Calculated properties

formula & symmetry & theory & result \\
\hline
Fe$_{2}$Sr$_{3}$O$_{4}$Cl$_{2}$ & #139 & r²SCAN+U & elastic constant C$_{11}$ 171 GPa; elastic constant C$_{12}$ 93.8 GPa; elastic constant C$_{13}$ 34.7 GPa; elastic constant C$_{33}$ 81.8 GPa; elastic constant C$_{44}$ 32.3 GPa; elastic constant C$_{66}$ 86.5 GPa \\
VSbO$_{2}$F$_{6}$ & #2 & r²SCAN+rVV10 & elastic constant C$_{45}$ -0.4 GPa; elastic constant C$_{46}$ -0.7 GPa; elastic constant C$_{56}$ 1.7 GPa \\
Cd$_{2}$Ba$_{5}$Sb$_{5}$F & #63 & r²SCAN+rVV10 & elastic constant C$_{11}$ 78.2 GPa; elastic constant C$_{12}$ 24.7 GPa; elastic constant C$_{13}$ 26.9 GPa; elastic constant C$_{22}$ 55.6 GPa; elastic constant C$_{23}$ 24.2 GPa; elastic constant C$_{33}$ 60.4 GPa \\
GaSr$_{3}$Sb$_{3}$ & #14 & r²SCAN+rVV10 & elastic constant C$_{44}$ 24.0 GPa; elastic constant C$_{55}$ 26.4 GPa; elastic constant C$_{66}$ 26.7 GPa; elastic constant C$_{15}$ -1.4 GPa; elastic constant C$_{25}$ 5.0 GPa; elastic constant C$_{35}$ -6.6 GPa \\